Computed values

## face-centered cubic Pd
revTPSS results
μ_spin(Pd): 0.33 μB